Computed values

Calculations on OTi2Zr (Cmmm) with GGA-PBEsol yield a resistivity at 300 K of a square wire 8 nm wide of 35.6 μΩ cm. With r²SCAN, we obtain for NiAs-type FeN an energy of formation of 0.02 eV/atom. With r2SCAN+D4, we obtain for 2H-WSe2 (P63/mmc) a density-of-states mass of the electrons of 1.72 mₑ, an electrons' least distance to the next band, among the states near their edge of 0.58 eV, an electron mass in the lightest direction of 0.50 mₑ, an electron mass in the heaviest direction of 0.55 mₑ, an electrons' distance to the next band at their edge of 0.80 eV and a density-of-states mass of the holes of 0.84 mₑ. Calculations on fluorite-type H2Nb with r²SCAN yield a density of 6.71 g/cm³, an energy above competing phases of -134 meV/atom and a states at Fermi level of 0.31 per eV per atom. Calculations on KTh2V3O12 (C2/c) with r²SCAN (remark: with a line 91% as strong at 356 cm⁻¹) yield a strongest Raman line between 120 and 400 cm⁻¹ of 326 cm⁻¹. Calculations on KLiTe (P-6m2) with r2SCAN+rVV10 yield a density of 3.07 g/cm³, an energy above competing phases of 75 meV/atom and a cohesive energy of 2.87 eV/atom. Calculations on Br6Hg4O5Sb4 (P21/c) with r2SCAN with independent particles and HSE06's gap yield an electronic permittivity by independent particles of 4.48, a Abbe number of 12.3, a spread of the onset of absorption between polarisations of 0.16 eV, a limiting solar efficiency of a film 500 nm thick of 2.1 % and an absorption coefficient at 589 nm of 0.00 per μm. Calculations on CKO2Ti2 (P-3m1) with r²SCAN yield a phonon-limited resistivity at 300 K along the best direction of 23.18 μΩ cm, a ratio of the highest to the lowest resistivity by direction of 87.60, a phonon-limited resistivity at 77 K by Ziman's formula in r2SCAN of 1.87 μΩ cm, a rise of the phonon-limited resistivity with temperature at 300 K in r2SCAN of 0.464 % per K, a Drude lifetime of the electrons at 300 K in r2SCAN of 10.1 fs and a plasma energy in r2SCAN of 3.74 eV.